Calculated properties

- Cl6LuNa3 (R-3, No. 148): DFT-LDA effective mass of electrons 0.39 mₑ
- BrF6Li (R-3m, No. 166): GGA-PBEsol (remark: without LO-TO splitting) top zone-centre optical mode 572 cm-1